compound; theory; result
(10-14) GB in Ru with C, O and C interstitials at sites 1, 2 and 3 respectively; PET-MAD (a learned potential); "segregation energy per defect -1.06 eV; interfacial energy of the grain boundary -0.284 J m-2; excess volume per unit grain boundary area 0.755 Å"
Σ = 3 (111) boundary in copper with one S_Cu (large-volume site) and one vacancy V_Cu (small-volume site) per 5× cell; PET-MAD (a learned potential); "segregation energy per defect -0.232 eV; interfacial energy of the grain boundary 0.44 J m-2; excess volume per unit grain boundary area 0.798 Å"
a Σ13(510) grain boundary in Mo with C in hole 1; PET-MAD (a learned potential); "segregation energy per defect -2.19 eV; excess volume per unit grain boundary area 0.277 Å"
Σ19(116) Cu grain boundary with C at interstitial sites 1 and 2 and at the loose substitutional site; PET-MAD (a learned potential); "segregation energy per defect -0.847 eV; interfacial energy of the grain boundary -0.249 J m-2; excess volume per unit grain boundary area 0.683 Å"
Σ13(510) Cu grain boundary with O at interstitial site 1; PET-MAD (a learned potential); "segregation energy per defect -1.06 eV; excess volume per unit grain boundary area 0.483 Å"
a Σ3(111) grain boundary in Mo with O in hole 2; PET-MAD (a learned potential); "segregation energy per defect -2.37 eV; interfacial energy of the grain boundary -0.401 J m-2; excess volume per unit grain boundary area 0.387 Å"
Mo Σ3(111) GB with interstitial S at site 3; PET-MAD (a learned potential); "segregation energy per defect -2.29 eV; interfacial energy of the grain boundary -0.331 J m-2; excess volume per unit grain boundary area 0.897 Å"
a Σ11(113) grain boundary in Cu with O in hole 1 and C for its roomy atom, in a 2-fold cell; PET-MAD (a learned potential); "segregation energy per defect -0.332 eV; interfacial energy of the grain boundary -0.155 J m-2; excess volume per unit grain boundary area 0.840 Å"
a Σ5(210) grain boundary in Rh with S in hole 1; r2SCAN; "segregation energy per defect -1.95 eV; interfacial energy of the grain boundary -0.463 J m-2; excess volume per unit grain boundary area 0.841 Å; specific resistance AR 0.5418 fΩ m²"
Σ3(112) grain boundary in Mo with C in hole 1 and S in hole 2 and O in hole 3, in a 3-fold cell; PET-MAD (a learned potential); "segregation energy per defect -0.461 eV; interfacial energy of the grain boundary -0.0205 J m-2; excess volume per unit grain boundary area 0.951 Å"
B-doped Rh Σ13(510) GB (B_i at site 3 + B_Rh at the tight site); PET-MAD (a learned potential); "segregation energy per defect -0.943 eV; excess volume per unit grain boundary area 0.545 Å"
2-fold supercell of the (10-12) ruthenium grain boundary with oxygen occupying interstice 1; PET-MAD (a learned potential); "segregation energy per defect -0.543 eV; interfacial energy of the grain boundary 0.485 J m-2; excess volume per unit grain boundary area 0.260 Å"
Σ27(115) grain boundary in Cu with Si at interstitial site 1 and H at interstitial site 2; r2SCAN (our DFT code, relaxing); "segregation energy per defect 0.0619 eV; interfacial energy of the grain boundary 0.923 J m-2; excess volume per unit grain boundary area 1.07 Å; specific resistance AR 0.4199 fΩ m²"
Σ11(113) grain boundary in iridium with carbon occupying interstitial position 1; r2SCAN (VASP, on a learned potential's structure, mesh ang: 32); "segregation energy per defect -0.53 eV; interfacial energy of the grain boundary -0.105 J m-2"
Ru (11-21) GB structure 2 with S_i at site 1; PET-MAD (a learned potential); "segregation energy per defect -2.72 eV; interfacial energy of the grain boundary 0.398 J m-2; excess volume per unit grain boundary area 0.229 Å"
a Σ13(134) grain boundary in Ir with H in hole 2 and H in hole 3 and S for its roomy atom and Si for its tight atom; PET-MAD (a learned potential); "segregation energy per defect -0.753 eV; interfacial energy of the grain boundary 0.412 J m-2; excess volume per unit grain boundary area 1.18 Å"